Simulation summary

OH-terminated α-cristobalite SiO2(101) with 4.9 OH nm⁻² as single silanols, reaction O-Zr(C5H5)(NMe2)2* + NH3 → O-Zr(NH2)(NMe2)2* + CpH (co-reactant's ligand exchange; following O-H* + ZrCp(NMe2)3 → O-Zr(C5H5)(NMe2)2* + HNMe2; the grafted Zr is bonded to one O of the surface), 1.63 nm² surface cell by HSE06-D3(BJ)//r2SCAN+rVV10 → E_LUMO of the reacted slab vs. vacuum (any gas-phase product removed) -0.99 eV
Ge(111), with one H on each top Ge atom, etch step (*Ge)GeH2(OH) → *GeH + GeH(OH)(g) (GeH(OH) leaving), 1.25 nm² cell by r2SCAN+rVV10 (remark: its k-points omit Γ, so the gap may be too wide) → E_LUMO − E_vac of the slab (after the step, any gaseous product desorbed) -3.20 eV
β-Si3N4(0001) with respective NH2 and NH surface densities of 6.0 and 6.0 nm⁻², reaction N-SiH(NMe2)2* + N → N-Si(NMe2)2* + NH (hydrogen abstraction by a radical; following N-H* + SiH(NMe2)3 → N-SiH(NMe2)2* + HNMe2; the grafted Si is bonded to one NH of the surface), 1.50 nm² surface cell by HSE06-D3(BJ)//r2SCAN+rVV10 → E_LUMO of the reacted slab vs. vacuum (any gas-phase product removed) -1.60 eV
hydroxylated monoclinic-phase HfO2(-111) at 2.3 terminal OH, 2.3 bridging OH and 2.3 H2O per nm², reaction O-H* + Hf(NMe2)4 → O-Hf(NMe2)3* + HNMe2 (first ligand exchange), 1.31 nm² surface cell by HSE06-D3(BJ)//r2SCAN+rVV10 → E_LUMO of the reacted slab vs. vacuum (any gas-phase product removed) -1.10 eV